Calculated properties

| compound | space group | theory | density of electronic states g(E) within roughly 0.2 eV on either side of the Fermi level [states/eV per atom] |
|---|---|---|---|
| monoclinic SnSi4C2Ge3 | Cm | r2SCAN | 0.038 |